Simulation summary

compound, symmetry, functional, result
Ag5InGe, P4/mmm, LDA, mean density of states in a window of roughly ±0.2 eV centred on EF 0.354 states/eV per atom
GeSi5, Imm2, Tersoff (force field), volume per atom 20 Å^3/atom
HfSn2GeO8, Immm, PBEsol, effective mass of electrons 0.26 mₑ
Hf6Ga2C, P4/mmm, HSE06, E_form -0.4 eV per atom